Computed values

At the HSE06 level, triclinic KSb2Se4 (space group P-1) shows a calculated energy band gap of 1.6 eV.